Task: estimate the RPBE on r2SCAN geometries result for Rh_i diffusion in molybdenum disilicide (MoSi2) (I4/mmm, tetragonal) (remark: not checked against measurements; may not be converged with the cell's size).
Answer: dissolution energy of Rh at the rate-limiting saddle point (reference: bulk rhodium) 6.43 eV

Q: What does optB86b-vdW on r2SCAN geometries give for Zn_i diffusion in tantalum mononitride (TaN) (P-62m, hexagonal) (remark: not checked against measurements; may not be converged with the cell's size)?
A: The dissolution energy of Zn at the rate-limiting saddle point (reference: bulk zinc) is 10.19 eV.

Q: What does r²SCAN give for Ag migration by the interstitial mechanism in Nb (Im-3m) (remark: not checked against measurements)?
A: The dissolution energy of Ag at the rate-limiting saddle point (reference: bulk silver) is 4.29 eV.

Q: What does RPBE on r2SCAN geometries give for Cr_i diffusion in titanium (Ti) (P63/mmc, hexagonal) (remark: not checked against measurements; a lower path may be missing)?
A: The dissolution energy of Cr at the rate-limiting saddle point (reference: bulk chromium) is 2.16 eV.

Q: What does r²SCAN give for Pd_i diffusion in tantalum metal (Ta) (P42/mnm, tetragonal) (remark: not checked against measurements)?
A: The dissolution energy of Pd at the rate-limiting saddle point (reference: bulk palladium) is 3.74 eV.